{"compound": "monoclinic Ge₄SeTe₃", "space_group": "Pm", "method": "r2SCAN meta-GGA", "calculated lowest direct bandgap [eV]": 0.512}
{"compound": "tetragonal Ba₃Mn₂S₆", "space_group": "I4/mmm", "system": "ferromagnetically ordered", "method": "DFT (PBEsol)", "DOS within ~0.4 eV of EF [states/eV per atom]": 0.306, "spin polarisation near the Fermi level [%]": 68.44, "largest atomic spin magnetic moment [Bohr magnetons]": 3.489}
{"compound": "tetragonal ScNbMnFe", "space_group": "P4₂/mmc", "system": "under biaxial strain of +4.5% in the (001) plane", "method": "DFT (PBEsol)", "calculated energy band gap [eV]": 0.00}
{"compound": "orthorhombic Cs₂HfI₃Cl₃", "space_group": "Fmm2", "method": "G0W0+BSE", "binding energy of the lowest Q = 0 exciton [eV]": 1.277, "lowest optically allowed excitonic transition energy [eV]": 3.581, "n(589 nm) with excitonic effects": 1.830}